First-principles data

Calculations on YIn2GaN4 (Pmm2) with MACE-MPA-0 (machine-learned potential) yield a volume per atom of 12.8 Å3/atom.
With SevenNet-l3i5+D3(BJ) (machine-learned potential), we obtain for HfZr₃O₈ (No. 121) (at 12 GPa) a volume per atom of 10.7 Å3/atom.
With MACE-MPA-0+D3(BJ) (machine-learned potential), we obtain for InGa₃Se₃S (No. 156) a volume per atom of 25.4 Å3/atom.
With MACE-MPA-0 (machine-learned potential), we obtain for ZnSnO₃ (zinc tin trioxide) (No. 29) a volume per atom of 11.5 Å3/atom.